- first transition structure for hydrolytic scission of the Si-Ge bond of Si(GeH3)(OH)2-GeH3, a molecular model of SiGe, in water, 3 further explicit waters, in pure water, associative path; at this point: Si-O forms: B3LYP-D4/C-PCM internuclear distance of the scissile Si–Ge bond to the leaving group 2.400 Å, modulus of the imaginary frequency ωi 77 cm-1, forming Si–O bond distance 2.190 Å, angle between the forming bond and the leaving-group bond 81 deg
- transition state in the aqueous oxidation of the Si-Ge bond of SiH(GeH3)2-GeH3 (a cluster model of SiGe) by peracetic acid with HF, 3 further explicit waters, etchant at 1 mol/L, its parts already together, one-step oxidation; at this point: Si-O forms, Ge-O forms, Si-Ge breaks, O-O breaks and 2 H transfers: B3LYP-D4/C-PCM internuclear distance of the scissile Si–Ge bond to the leaving group 2.481 Å, modulus of the imaginary frequency ωi 537 cm-1, forming Si–O bond distance 1.847 Å, angle between the forming bond and the leaving-group bond 76 deg
- first transition state for Si–Ge bond cleavage in Si(GeH3)(OH)F-GeH3 (SiGe cluster model) by HF in water, 3 further explicit waters, etchant at 1 mol/L, associative path; at this point: Si-F forms and 2 H transfers: B3LYP-D4/C-PCM internuclear distance of the scissile Si–Ge bond to the leaving group 2.396 Å, modulus of the imaginary frequency ωi 144 cm-1, forming Si–F bond distance 2.247 Å, angle between the forming bond and the leaving-group bond 83 deg